{"compound": "LiBi2PdO6", "space_group": "R3", "method": "r²SCAN", "electron mass (in the ab plane) [m_e]": 8.5, "electron mass (along c) [m_e]": 6.5}
{"compound": "Ca6Ag5Ga", "space_group": "Cmmm", "method": "r²SCAN", "resistivity times mean free path along worst axis [×10⁻¹⁶ Ω m²]": 17.1}
{"compound": "Mg2ZnInGa", "space_group": "P21/m", "method": "r²SCAN", "mean Bader charge (Mg) [e]": 1.50, "mean Bader charge (Zn) [e]": -0.99, "mean Bader charge (In) [e]": -1.05, "mean Bader charge (Ga) [e]": -0.95}
{"compound": "La3CuAg3", "space_group": "Imm2", "method": "r²SCAN", "resistivity times mean free path along worst axis [×10⁻¹⁶ Ω m²]": 24.5, "spin polarisation of current [%]": -20}